Simulation summary

Task: estimate the r²SCAN result for SrRu(PO4)2 (C2/m).
Answer: K0 78 GPa